[r2SCAN] Mg₇H₄P₆O₂₄ (No. 2): valence-band separation E_v1 − E_v2 = 0.05 eV
[r2SCAN] TiCs₂OF₄ (No. 63): hole effective mass along the a axis = 1.7 m0, c-axis hole effective mass = 20 m0
[r²SCAN+U] Cu₃K₄Cl₁₀ (No. 139): average volume per atom = 23.8 Å^3/atom
[r2SCAN] Zn₇NiLa₂ (No. 115): 5d orbital population per La atom (occupied states) = 2.8, centroid of the occupied La 5d PDOS (E_F = 0) = -2.00 eV, 4f orbital population per La atom (occupied states) = 0.2, centroid of the occupied La 4f PDOS (E_F = 0) = -1.41 eV, 3d orbital population per Ni atom (occupied states) = 9.0, centroid of the occupied Ni 3d PDOS (E_F = 0) = -1.52 eV